Relaxed structures from a DFT study of Zr on W's site at the 1/2⟨111⟩ 71° mixed dislocation in W (Im-3m)

They can include metastable forms and reference structures, such as a clean host or a free molecule. Learned potentials proposed many of the starting structures, and made any amorphous part.

The defect in the dipole's cell (W608Zr), relaxed in PBEsol with the first 426 atoms held:
609
Lattice="37.532 0 -0.4553 1.2473 31.2353 0.4388 0 0 8.1959" pbc="T T T"
W 36.922 8.81 -0.157
W 33.022 10.916 -0.154
W 36.726 13.341 -0.213
W 25.342 1.913 -0.13
W 33.29 2.059 -0.055
W 29.279 4.149 -0.1
W 21.42 4.219 -0.142
W 37.208 4.397 -0.07
W 25.363 6.362 -0.116
W 33.159 6.452 -0.11
W 17.566 6.561 -0.118
W 29.231 8.595 -0.12
W 21.526 8.669 -0.101
W 25.385 10.83 -0.106
W 17.797 11.057 -0.054
W 29.192 13.066 -0.135
W 21.614 13.177 -0.065
W 37.399 0.061 0.01
W 13.908 8.953 -0.039
W 6.756 9.249 0.12
W 10.371 11.446 0.058
W 2.994 11.273 0.212
W 26.29 24.372 0.174
W 22.369 26.709 0.159
W 22.564 31.059 0.244
W 3.523 6.744 0.343
W 26.559 28.706 0.284
W 30.724 26.583 0.443
W 30.574 30.956 0.372
W 3.838 2.419 0.469
W 34.691 28.949 0.456
W 7.907 4.784 0.565
W 35.304 20.107 0.642
W 34.958 24.601 0.555
W 20.04 2.066 0.737
W 11.978 2.424 0.666
W 35.546 11.012 0.735
W 35.432 15.554 0.689
W 31.661 17.626 0.715
W 31.445 22.164 0.694
W 27.98 1.911 0.811
W 24.043 4.155 0.781
W 31.907 4.207 0.823
W 16.131 4.413 0.751
W 27.957 6.356 0.797
W 20.171 6.474 0.792
W 35.771 6.537 0.798
W 12.288 6.76 0.789
W 24.091 8.611 0.802
W 31.803 8.641 0.783
W 16.423 8.842 0.838
W 27.934 10.818 0.79
W 20.313 10.959 0.836
W 24.13 13.098 0.822
W 31.718 13.124 0.751
W 27.919 15.289 0.785
W 24.166 17.601 0.849
W 27.91 19.725 0.782
W 35.968 2.169 0.872
W 12.826 11.303 0.92
W 20.399 15.504 0.876
W 24.369 22.143 0.865
W 9.076 9.259 1.008
W 1.271 26.945 0.972
W 5.451 11.428 1.072
W 1.678 13.475 1.123
W 1.591 18.018 1.079
W 25.101 26.576 1.12
W 21.138 28.942 1.104
W 1.912 8.925 1.174
W 25.244 30.956 1.188
W 2.36 4.516 1.311
W 6.277 6.861 1.318
W 29.261 28.708 1.277
W 33.258 31.059 1.315
W 2.561 0.18 1.399
W 6.558 2.53 1.437
W 29.542 24.377 1.395
W 33.459 26.722 1.402
W 37.383 29.07 1.386
W 37.806 20.226 1.523
W 33.908 22.313 1.539
W 37.581 24.701 1.46
W 14.682 2.297 1.61
W 10.719 4.663 1.593
W 34.229 13.221 1.635
W 37.92 15.684 1.569
W 34.142 17.763 1.59
W 30.37 19.81 1.641
W 22.698 1.971 1.667
W 30.627 1.967 1.747
W 26.66 4.128 1.707
W 18.784 4.309 1.671
W 34.549 4.293 1.742
W 22.768 6.404 1.702
W 30.556 6.389 1.712
W 14.949 6.658 1.708
W 26.66 8.584 1.707
W 18.968 8.748 1.732
W 34.368 8.715 1.682
W 30.483 10.849 1.685
W 22.843 10.88 1.731
W 26.659 13.057 1.709
W 30.436 15.331 1.663
W 26.661 17.521 1.716
W 26.745 21.979 1.705
W 11.452 9.096 1.848
W 15.3 11.17 1.795
W 19.111 13.28 1.779
W 22.894 15.396 1.759
W 22.994 19.936 1.793
W 7.911 11.514 1.931
W 23.532 24.479 1.924
W 4.376 9.074 2.019
W 4.16 13.613 1.998
W 23.842 28.814 2.048
W 19.877 31.177 2.043
W 0.517 11.131 2.072
W 27.912 26.455 2.149
W 27.909 30.916 2.146
W 0.861 6.637 2.158
W 31.981 28.82 2.245
W 35.952 31.177 2.249
W 1.129 2.289 2.257
W 5.096 4.655 2.27
W 36.144 26.841 2.329
W 9.261 2.533 2.429
W 36.43 22.428 2.415
W 32.297 24.494 2.371
W 17.369 2.176 2.541
W 9.531 6.867 2.54
W 36.726 13.341 2.519
W 32.94 15.429 2.542
W 36.627 17.897 2.471
W 32.826 19.965 2.501
W 25.342 1.913 2.602
W 29.279 4.149 2.632
W 21.42 4.219 2.59
W 13.451 4.529 2.555
W 25.363 6.362 2.616
W 33.159 6.452 2.622
W 17.566 6.561 2.614
W 29.231 8.595 2.612
W 21.526 8.669 2.631
W 36.922 8.81 2.575
W 25.385 10.83 2.626
W 33.022 10.916 2.578
W 29.192 13.066 2.597
W 25.4 15.314 2.639
W 29.167 17.53 2.582
W 29.065 21.989 2.593
W 37.399 0.061 2.742
W 33.29 2.059 2.677
W 37.208 4.397 2.662
W 13.908 8.953 2.693
W 17.797 11.057 2.678
W 21.614 13.177 2.667
W 21.683 17.723 2.705
W 25.449 19.793 2.655
W 10.371 11.446 2.79
W 2.529 29.18 2.769
W 6.756 9.249 2.852
W 2.994 11.273 2.944
W 2.88 15.809 2.904
W 26.289 24.372 2.905
W 22.369 26.709 2.891
W 26.559 28.706 3.016
W 22.564 31.059 2.976
W 3.523 6.744 3.075
W 30.574 30.956 3.104
W 3.838 2.419 3.201
W 30.724 26.583 3.175
W 34.69 28.949 3.188
W 7.907 4.784 3.297
W 34.958 24.601 3.287
W 11.978 2.424 3.398
W 35.432 15.554 3.421
W 31.661 17.626 3.447
W 35.304 20.107 3.374
W 31.445 22.164 3.426
W 27.98 1.911 3.543
W 20.04 2.066 3.469
W 24.043 4.155 3.513
W 16.131 4.413 3.483
W 27.957 6.356 3.529
W 20.171 6.474 3.524
W 35.771 6.537 3.53
W 12.288 6.76 3.521
W 24.091 8.611 3.534
W 31.803 8.641 3.515
W 27.934 10.818 3.522
W 35.546 11.012 3.467
W 31.718 13.124 3.483
W 27.919 15.289 3.517
W 27.909 19.725 3.514
W 35.968 2.169 3.604
W 31.907 4.207 3.555
W 16.423 8.842 3.57
W 20.313 10.959 3.568
W 24.13 13.098 3.554
W 20.399 15.504 3.608
W 24.166 17.601 3.581
W 24.369 22.143 3.597
W 9.076 9.259 3.741
W 12.826 11.303 3.652
W 1.271 26.945 3.704
W 5.451 11.428 3.804
W 1.591 18.018 3.811
W 21.138 28.942 3.835
W 1.912 8.925 3.906
W 1.678 13.475 3.855
W 25.101 26.576 3.852
W 25.244 30.956 3.92
W 2.36 4.516 4.043
W 6.277 6.861 4.05
W 29.261 28.708 4.009
W 33.258 31.059 4.047
W 2.561 0.18 4.131
W 29.542 24.378 4.127
W 33.459 26.722 4.134
W 37.383 29.07 4.118
W 6.558 2.53 4.169
W 37.581 24.701 4.192
W 14.682 2.297 4.342
W 10.719 4.663 4.325
W 37.92 15.684 4.301
W 34.142 17.763 4.322
W 37.806 20.226 4.255
W 33.908 22.313 4.271
W 22.698 1.971 4.399
W 26.66 4.128 4.439
W 18.784 4.309 4.403
W 22.768 6.404 4.434
W 30.556 6.389 4.444
W 14.949 6.658 4.44
W 26.66 8.584 4.439
W 34.368 8.715 4.414
W 30.483 10.849 4.417
W 26.659 13.057 4.441
W 34.229 13.221 4.367
W 30.436 15.331 4.395
W 26.661 17.521 4.448
W 30.37 19.81 4.373
W 26.745 21.979 4.436
W 30.627 1.967 4.479
W 34.549 4.293 4.474
W 18.968 8.748 4.464
W 22.843 10.88 4.463
W 15.3 11.17 4.526
W 19.111 13.28 4.511
W 22.894 15.396 4.491
W 22.995 19.936 4.525
W 11.452 9.096 4.58
W 7.911 11.514 4.663
W 4.16 13.613 4.73
W 23.532 24.479 4.656
W 4.376 9.074 4.751
W 0.517 11.131 4.804
W 23.842 28.814 4.78
W 19.877 31.177 4.775
W 0.861 6.637 4.89
W 27.912 26.455 4.881
W 27.908 30.916 4.878
W 1.129 2.289 4.989
W 5.096 4.655 5.002
W 31.981 28.82 4.977
W 35.952 31.177 4.981
W 36.43 22.428 5.147
W 32.297 24.494 5.102
W 36.144 26.841 5.061
W 9.261 2.533 5.161
W 36.627 17.897 5.203
W 32.826 19.965 5.233
W 25.342 1.913 5.334
W 17.369 2.176 5.273
W 21.42 4.219 5.322
W 13.451 4.529 5.287
W 25.363 6.362 5.348
W 17.566 6.561 5.346
W 9.53 6.866 5.272
W 29.231 8.595 5.344
W 36.922 8.81 5.307
W 33.022 10.916 5.31
W 29.192 13.066 5.329
W 36.726 13.341 5.251
W 32.94 15.429 5.274
W 29.167 17.53 5.314
W 29.065 21.989 5.325
W 33.29 2.059 5.409
W 29.279 4.149 5.364
W 37.207 4.397 5.394
W 33.159 6.452 5.354
W 21.526 8.669 5.363
W 13.908 8.953 5.425
W 25.385 10.83 5.358
W 17.797 11.057 5.41
W 21.614 13.177 5.399
W 25.4 15.314 5.371
W 21.683 17.723 5.437
W 25.449 19.793 5.387
W 37.399 0.061 5.474
W 10.371 11.446 5.522
W 2.529 29.18 5.501
W 6.756 9.249 5.584
W 2.88 15.809 5.636
W 26.29 24.372 5.637
W 22.369 26.709 5.623
W 2.994 11.273 5.676
W 26.559 28.706 5.748
W 22.564 31.059 5.708
W 3.523 6.744 5.807
W 30.574 30.956 5.836
W 3.838 2.419 5.933
W 30.724 26.583 5.907
W 34.69 28.949 5.92
W 7.907 4.784 6.029
W 34.958 24.601 6.019
W 11.978 2.424 6.13
W 35.304 20.107 6.106
W 20.04 2.066 6.201
W 24.043 4.155 6.245
W 16.131 4.413 6.215
W 31.803 8.641 6.246
W 35.546 11.012 6.199
W 31.718 13.124 6.215
W 27.919 15.289 6.249
W 35.432 15.554 6.153
W 31.661 17.626 6.179
W 27.909 19.725 6.246
W 31.445 22.164 6.158
W 27.98 1.911 6.275
W 35.968 2.169 6.336
W 31.907 4.207 6.287
W 27.957 6.356 6.261
W 20.171 6.474 6.256
W 35.771 6.537 6.262
W 12.288 6.76 6.253
W 24.091 8.611 6.266
W 16.423 8.842 6.302
W 27.934 10.818 6.254
W 20.313 10.959 6.3
W 24.13 13.098 6.286
W 20.399 15.504 6.34
W 24.166 17.601 6.313
W 24.369 22.143 6.329
W 12.826 11.303 6.384
W 1.271 26.945 6.436
W 9.076 9.26 6.472
W 5.451 11.428 6.536
W 1.591 18.018 6.543
W 1.912 8.925 6.638
W 1.678 13.475 6.587
W 25.101 26.576 6.584
W 21.138 28.942 6.567
W 29.261 28.708 6.741
W 25.244 30.956 6.652
W 2.36 4.516 6.775
W 6.277 6.861 6.782
W 33.258 31.059 6.779
W 2.561 0.18 6.863
W 6.558 2.53 6.901
W 29.542 24.377 6.859
W 37.581 24.701 6.924
W 33.459 26.722 6.866
W 37.383 29.07 6.85
W 37.92 15.684 7.033
W 37.806 20.226 6.987
W 33.908 22.313 7.003
W 22.698 1.971 7.132
W 14.682 2.297 7.074
W 18.784 4.309 7.135
W 10.719 4.663 7.057
W 34.368 8.715 7.146
W 30.483 10.849 7.149
W 34.229 13.221 7.099
W 30.436 15.331 7.127
W 34.142 17.763 7.054
W 30.37 19.81 7.105
W 30.627 1.967 7.211
W 26.66 4.128 7.171
W 34.549 4.293 7.206
W 22.768 6.404 7.166
W 30.556 6.389 7.176
W 14.949 6.658 7.172
W 26.66 8.584 7.171
W 18.968 8.748 7.196
W 22.843 10.88 7.195
W 26.659 13.057 7.173
W 19.111 13.28 7.243
W 22.894 15.396 7.223
W 26.661 17.521 7.18
W 26.745 21.979 7.169
W 11.452 9.096 7.312
W 15.3 11.17 7.259
W 22.995 19.936 7.257
W 7.911 11.514 7.395
W 23.532 24.479 7.388
W 4.376 9.074 7.483
W 0.517 11.131 7.536
W 4.16 13.613 7.462
W 23.842 28.814 7.512
W 19.877 31.177 7.507
W 0.861 6.637 7.622
W 27.912 26.455 7.613
W 27.909 30.916 7.61
W 1.129 2.289 7.721
W 5.096 4.655 7.734
W 31.981 28.82 7.709
W 35.952 31.177 7.713
W 32.297 24.494 7.835
W 36.144 26.841 7.793
W 9.261 2.532 7.893
W 36.627 17.897 7.935
W 36.43 22.428 7.879
W 17.369 2.176 8.005
W 13.451 4.529 8.019
W 9.531 6.866 8.004
W 32.94 15.429 8.006
W 29.167 17.53 8.046
W 32.826 19.965 7.965
W 25.4 15.314 8.103
W 25.449 19.793 8.119
W 29.065 21.989 8.057
W 21.683 17.723 8.169
W 2.529 29.18 8.234
W 2.88 15.809 8.368
W 6.653 13.707 0.131
W 7.91 0.325 0.568
W 15.944 0.063 0.672
W 16.62 13.392 0.892
W 16.712 17.956 0.936
W 20.522 20.068 0.918
W 9.159 13.716 0.996
W 12.927 15.838 0.956
W 9.161 18.18 1.002
W 12.983 20.346 0.99
W 5.334 20.389 1.03
W 1.451 22.523 1.032
W 16.855 22.491 0.979
W 9.147 22.655 1.016
W 20.873 24.581 1.005
W 13.059 24.848 1.022
W 5.26 24.851 1.004
W 17.04 26.933 1.044
W 9.158 27.113 1.005
W 5.191 29.274 0.967
W 13.124 29.272 1.048
W 5.384 15.906 1.051
W 10.575 0.284 1.526
W 15.422 15.731 1.839
W 19.202 17.845 1.822
W 11.654 13.637 1.864
W 7.9 15.946 1.928
W 11.693 18.13 1.895
W 15.514 20.272 1.88
W 7.878 20.418 1.928
W 19.403 22.396 1.875
W 4.014 22.598 1.933
W 15.658 24.772 1.926
W 7.853 24.886 1.92
W 3.912 27.033 1.891
W 11.779 27.094 1.937
W 7.837 29.333 1.902
W 4.102 18.114 1.963
W 11.729 22.63 1.951
W 19.691 26.827 1.963
W 15.783 29.177 1.979
W 5.244 0.284 2.341
W 13.257 0.183 2.47
W 14.137 13.513 2.74
W 17.912 15.618 2.723
W 10.418 15.921 2.804
W 14.21 18.054 2.782
W 6.627 18.17 2.847
W 18.028 20.182 2.766
W 10.43 20.399 2.821
W 21.914 22.286 2.752
W 6.581 22.644 2.838
W 14.306 22.569 2.815
W 18.258 24.678 2.829
W 2.658 24.787 2.824
W 10.45 24.889 2.832
W 6.538 27.094 2.812
W 10.477 29.33 2.842
W 6.653 13.707 2.863
W 2.796 20.322 2.868
W 14.405 27.027 2.86
W 18.454 29.065 2.905
W 7.91 0.325 3.3
W 15.944 0.063 3.404
W 16.62 13.392 3.624
W 9.159 13.715 3.729
W 12.928 15.839 3.689
W 16.711 17.956 3.668
W 9.159 18.175 3.733
W 20.523 20.068 3.651
W 12.983 20.348 3.713
W 16.86 22.49 3.71
W 9.148 22.655 3.738
W 20.874 24.581 3.738
W 13.059 24.846 3.743
W 5.26 24.851 3.736
W 9.155 27.118 3.736
W 5.191 29.274 3.7
W 5.383 15.906 3.783
W 5.334 20.39 3.763
W 1.451 22.523 3.765
W 17.039 26.933 3.777
W 13.124 29.271 3.781
W 10.576 0.284 4.258
W 11.655 13.637 4.596
W 15.423 15.731 4.571
W 19.202 17.845 4.554
W 11.688 18.13 4.619
W 15.517 20.276 4.605
W 19.402 22.396 4.606
W 11.73 22.629 4.605
W 7.855 24.89 4.645
W 3.911 27.033 4.623
W 7.837 29.331 4.634
W 7.9 15.947 4.66
W 4.102 18.114 4.695
W 7.88 20.414 4.653
W 4.013 22.598 4.664
W 15.66 24.768 4.651
W 19.691 26.827 4.694
W 11.775 27.094 4.662
W 15.784 29.178 4.71
W 5.245 0.283 5.074
W 13.257 0.182 5.202
W 14.137 13.514 5.473
W 17.911 15.618 5.455
W 10.419 15.92 5.537
W 14.207 18.06 5.513
W 18.028 20.181 5.499
W 10.43 20.397 5.544
W 21.914 22.286 5.484
W 14.307 22.569 5.538
W 6.537 27.094 5.545
W 6.653 13.707 5.596
W 6.626 18.17 5.58
W 2.797 20.322 5.601
W 6.587 22.644 5.569
W 18.259 24.678 5.562
W 2.659 24.787 5.556
W 10.449 24.89 5.554
W 14.402 27.023 5.591
W 18.453 29.064 5.637
W 10.477 29.33 5.575
W 7.91 0.324 6.032
W 15.945 0.064 6.136
W 16.62 13.391 6.356
W 12.927 15.84 6.419
W 16.711 17.957 6.399
W 20.523 20.069 6.383
W 12.993 20.326 6.434
W 16.862 22.49 6.441
W 5.191 29.274 6.432
W 9.159 13.716 6.46
W 5.384 15.906 6.515
W 9.158 18.174 6.464
W 5.335 20.389 6.494
W 1.45 22.523 6.497
W 9.123 22.654 6.459
W 20.873 24.581 6.469
W 5.261 24.852 6.467
W 13.073 24.867 6.465
W 17.04 26.932 6.508
W 9.154 27.119 6.467
W 13.123 29.271 6.512
W 10.575 0.284 6.99
W 11.655 13.636 7.328
W 15.422 15.733 7.302
W 19.202 17.845 7.286
W 15.515 20.274 7.341
W 19.4 22.397 7.339
W 7.901 15.948 7.393
W 4.102 18.114 7.427
W 11.691 18.13 7.355
W 7.879 20.416 7.388
W 4.016 22.598 7.395
Zr 11.73 22.631 7.376
W 15.659 24.77 7.386
W 7.853 24.888 7.381
W 19.691 26.827 7.427
W 3.911 27.033 7.355
W 11.777 27.094 7.397
W 15.782 29.175 7.441
W 7.838 29.33 7.367
W 5.244 0.284 7.805
W 13.257 0.182 7.934
W 14.137 13.514 8.204
W 17.911 15.618 8.187
W 14.211 18.052 8.247
W 18.027 20.181 8.231
W 21.915 22.286 8.216
W 10.42 15.922 8.27
W 6.627 18.171 8.312
W 2.797 20.323 8.332
W 10.42 20.377 8.297
W 6.579 22.644 8.303
W 14.331 22.568 8.291
W 18.258 24.679 8.294
W 2.659 24.787 8.288
W 10.436 24.911 8.307
W 14.406 27.028 8.325
W 6.538 27.093 8.278
W 10.477 29.329 8.307
W 18.453 29.064 8.369
